DFT results

Task: estimate the PBEsol result for a (10-10) slab of CePd2In in P63/mmc, hexagonal (11.9 Å film).
Answer: surface energy γ 1.52 J m⁻²

Task: estimate the r2SCAN result for Ga at the As position (GaAs) in HfRhAs in Pnma, orthorhombic (1 in 8).
Answer: near-Fermi-level density of states (DOS, window half-width ≈ 0.4 eV) 0.395 states/eV per atom

Task: estimate the MACE-MPA-0 (machine-learned potential) result for a neutral V vacancy in VIr7 in Fm-3m (32-atom cell, Ir-rich).
Answer: E_f 0.63 eV

Task: estimate the r2SCAN result for Cu3AuAg6 in C2, monoclinic.
Answer: crystal density 10.94 g cm⁻³, average nearest-neighbor distance ⟨dNN⟩ 2.744 Å, lattice parameter a 4.851 Å, cell length b 14.12 Å, c-axis lattice parameter 4.848 Å and conventional-cell β 108.9 degrees

Q: What does r²SCAN+rVV10 give for CrPS4 in C2/m?
A: The average spacing between neighboring layers is 6.134 Å.

Task: estimate the MS0 result for the (11-20) surface of HgGaSbTe in R3m (8.9 Å film).
Answer: ionization potential 4.93 eV

Task: estimate the SCAN result for vanadium(IV) sulfide in P63mc, hexagonal.
Answer: near-Fermi-level density of states (DOS, window half-width ≈ 0.4 eV) 0.597 states/eV per atom

Task: estimate the TM result for W at the Ti position (WTi) in baddeleyite-type titanium(IV) oxide (1 in 8).
Answer: net μ_spin per cell 2 Bohr magnetons and maximum local spin moment 0.884 Bohr magnetons

Task: estimate the HSE06 result for LiAgHgSnS3Te in P1, triclinic (remark: doubtful).
Answer: harmonic mean of the directional hole effective masses 0.794 m_e

Q: What does r²SCAN+SOC give for a (100) slab of RuSn2 in I4/mcm, tetragonal (15.9 Å film)?
A: The surface energy γ is 1.14 J m⁻².

Task: estimate the HSE06 result for a slab cut parallel to the (110) plane of Nb8Pt (about 14 Å thick, with Ta for the outermost Nb).
Answer: calculated Eg 0.00 eV

Q: What does HISS give for the (11-20) surface of RbLi2BiCl6 in R-3 (6.6 Å film) (remark: doubtful: the cells may differ in a second way, such as a distortion that only some of them made, so their differences needn't come from the stated change)?
A: The ionization potential is 8.20 eV.